Calculated properties

According to r²SCAN molecular dynamics, a recoiling Si atom in Si3N4 (β-Si3N4 structure, bonded to 4 N, 182-atom cell at 0 K, kicked about 3° off [0001], 31° from pointing at a bonded neighbour, on a line that passes 0.1 Å from the Si atom 2.9 Å ahead) has a max. PKA displacement (E_PKA = 42.8 eV) of 2.30 Å, a max. PKA displacement (E_PKA = 51.4 eV) of 2.37 Å, a max. PKA displacement (E_PKA = 61.6 eV) of 2.44 Å, a max. PKA displacement (E_PKA = 74 eV) of 2.53 Å, a max. PKA displacement (E_PKA = 88.7 eV) of 2.63 Å and a max. PKA displacement (E_PKA = 97.2 eV) of 2.69 Å.
At the BEEF-vdW on rev-vdW-DF2 geometries level, an ordered monolayer of the phosphonic acid C12H24F3O3P (R-PO(OH)2 → RPO3H* + ½ H2, R = 12,12,12-trifluorododecyl) on clean Ni(111) (Γ = 4.81 molecules nm⁻², 1/cell) (remark: not checked against measurements) shows an average reaction energy per adsorbate (uncoated surface and gas as reference, negative = favourable) of -1.78 eV and a φ (uncoated substrate) of 5.28 eV.
At the r²SCAN+rVV10 level, the reaction Hf(C2H5)2* + F* + Zn(C2H5)2(g) → Hf(C2H5)3* + ZnF(C2H5)(g) at a top Hf atom (originally bonded to 6 F) on HfF₄ surface with (1̄11) orientation (in-plane supercell area: 1.78 nm2) (remark: not checked against measurements) shows an energy of reaction for ligand uptake of 1.88 eV.
At the binary-encounter-Bethe (BEB) theory on G0W0 levels//ωB97X-D3(BJ) level, gaseous SiMe(NH2) (name: amido(methyl)silicon) (remark: not checked against measurements) shows a Maxwellian electron-impact ionization rate coefficient at T_e = 2 eV of 5.4e-16 m³/s, a Maxwellian electron-impact ionization rate coefficient at T_e = 3 eV of 3.4e-15 m³/s, a Maxwellian electron-impact ionization rate coefficient at T_e = 5 eV of 1.8e-14 m³/s and a Maxwellian electron-impact ionization rate coefficient at T_e = 10 eV of 8e-14 m³/s.
At the r²SCAN+rVV10 on rev-vdW-DF2 geometries level, an ordered monolayer of the alkyne C6H10 (R-C≡CH → RCC* + ½ H2, R = butyl) on clean Pt(111) (Γ = 4.28 molecules nm⁻², 2/cell) (remark: not checked against measurements) shows a φ (uncoated substrate) of 5.84 eV.
According to LAK ΔSCF on r²SCAN geometries, an O atom (neighbours Zn at 1.87 Å (which has 4 O), Ga at 1.93 Å (5 O), In at 2.11 Å (5 O); 2.56 Å from the defect) at interstitial H (charge -1; as H on metal; nearest metals In at 1.8 Å, In at 2.1 Å, In at 2.8 Å, Ga at 3.1 Å and In at 3.2 Å) in a-In–Ga–Zn–O with cation ratio In:Ga:Zn = 2:1:1 (remark: not checked against measurements; a learned potential made the glass; usually not the lowest form at this charge; without the cell's charged background, about 0.2 eV higher per unit of positive charge) has an O 1s BE shift vs. mean O BE of the defect-free film of -0.45 eV.
According to rev-vdW-DF2, CH₂CH₂OH on Ru(0001) with 1.9 chd nm⁻² preadsorbed (1.59 nm² cell, chd: 1,3-cyclohexadiene) has an adsorbate net charge from Bader charge analysis of -0.31 e, a work-function difference between the surface with and without the adsorbate of 0.07 eV and a highest harmonic vibrational frequency of the adsorbate of 3377 1/cm.
According to HSE06 ΔSCF on r²SCAN geometries, an O atom (of a hydroxyl; neighbours In at 2.18 Å (which has 5 O), In at 2.22 Å (4 O), In at 2.59 Å (6 O); H at 0.991 Å; 0.99 Å from the defect) at an O vacancy holding two H (charge +2; as one H on metal and a hydroxyl; the missing O was bonded to 4 In; nearest metals In at 1.9 Å, In at 2.4 Å, In at 2.5 Å, In at 2.9 Å and Zn at 3.5 Å) in amorphous InZnO_x (In/Zn = 2/1) (remark: a learned potential made the glass; without the cell's charged background, about 0.2 eV higher per unit of positive charge) has an O 1s BE shift vs. mean O BE of the defect-free film of 1.41 eV.
At the DFT (r2SCAN) level, RuO2 (P42/mnm) (rutile-type structure, in tension along [001], other stresses relaxed) shows an interatomic distance of the most elongated Ru-O neighbor pair at 0% strain in tension of 1.984 Å, an interatomic distance of the most elongated Ru-O neighbor pair at 1% strain in tension of 1.990 Å, an interatomic distance of the most elongated Ru-O neighbor pair at 2.5% strain in tension of 2.001 Å, an interatomic distance of the most elongated Ru-O neighbor pair at 5% strain in tension of 2.023 Å, an interatomic distance of the most elongated Ru-O neighbor pair at 7.5% strain in tension of 2.047 Å and an interatomic distance of the most elongated Ru-O neighbor pair at 10% strain in tension of 2.075 Å.
According to r²SCAN+rVV10, a Zr atom (in C9H17N2Zr; bonded to H, 2 N and 6 C, and to 3 O of the surface) of the adsorbed product of the step O-H* + ZrCp(NMe2)3 → O-Zr(C5H5)(NMe2)2* + HNMe2 on hydroxylated m-HfO₂(001) slab with 7.6 bridge-bonded OH per nm² of surface (surface concentration Γ = 0.95 nm⁻²) (remark: the product may have lower forms) has a d(Zr–H) of 2.27 Å, a d_min(Zr–N) of 2.30 Å, a maximum Zr–N bond length of 2.45 Å, a d_min(Zr–C) of 2.56 Å, a maximum Zr–C bond length of 2.67 Å and a minimum Zr–O bond distance to the substrate of 2.11 Å.
According to transition-state theory on RPBE//r²SCAN+rVV10, the etch step (*CH2)SiF2(CH3) + HF(g) + H2O(g) → *CH3 + H2O(g) + SiF3(CH3)(g) (HF breaking the last Si-C back bond, with H2O as the proton's relay) on α-cristobalite SiO₂(101) with a single-silanol density of 4.9 × 10^14 cm⁻² (in-plane supercell area: 1.63 nm2) (remark: r2SCAN+rVV10 missed its lab check on barriers) has a log10 k (k in s⁻¹) at 25 °C, starting from the adsorbed state of -24.5, a log10 k (k in s⁻¹) at 250 °C, starting from the adsorbed state of -8.9 and a log10 k (k in s⁻¹) at 600 °C, starting from the adsorbed state of -0.6.
According to DFT (r2SCAN), SiC (silicon carbide) (F4̄3m, no. 216) (pure shear stress on the (001) plane in the [100] direction) (remark: past the peak, where the crystal may have given way) has a strain energy at 36.8% shear strain of 1274.2 meV per atom.
At the rev-vdW-DF2 level, NH₃* → NH₂* + H* on Rh(211) at a MeCp precoverage of 1.7 nm⁻² (periodic surface cell of 1.78 square nanometres) (remark: this method missed its lab check on clean surfaces' barriers; the layer has a lower arrangement that the search missed) shows an activation energy from the adsorbed reactant of 0.95 eV and a reverse activation barrier from the separately adsorbed products of 1.51 eV.
According to r²SCAN on HSE06 geometries, Ga on Zr's site in monoclinic ZrO2 (P21/c) (charge +1, spin 1, about C1 symmetry, nucleus: O with 1 Ga at 2.13 Å and 2 Zr at 2.28 to 2.36 Å, with the most spin) (remark: a lower, rearranged state exists) has a ¹⁷O NQCC of -12.8 MHz and a Voronoi spin population of the atom of 0.810 electrons.
At the DFT (r2SCAN) level, the H-O interstitial pair in RuAl (ruthenium aluminide) (Pm3̄m, no. 221) (CsCl structure type, 108-site supercell model, r = 2.30 Å, 1 common host neighbor, H next to 2 Ru and 2 Al, O next to 2 Al and 2 Ru) shows a change in relaxation volume upon pair formation of 0.0 Å^3, a max. displacement of a matrix atom of 0.35 Å, a q_Bader(H) of -0.47 e, a nearest H–Ru separation of 1.66 Å, a q_Bader(O) of -1.41 e and a nearest O–Al separation of 1.82 Å.
According to RPBE//r²SCAN+rVV10, the removal of one surface atom as GeBr2(g) on Ge(100)-(2×1), with one H on each dimer atom, after replacing 4.7 H per nm² by Br (1.28 nm² cell) (remark: not checked against measurements; an upper bound) has an energy of removal at the most favourable site found, using surface ligands where any are needed of 1.96 eV.